DFT results

compound	space group	theory	room-temperature resistivity [micro-ohm cm]
WTa<sub>2</sub>VC<sub>3</sub>	R3m, rhombohedral	GGA-PBEsol	52
CaRu<sub>2</sub>GeAs	I4mm, tetragonal	r²SCAN	30